Crystal	Symmetry	Theory	Formation energy [eV/atom]
Mg3VN2Se2	P21/c	r2SCAN+rVV10	-1.24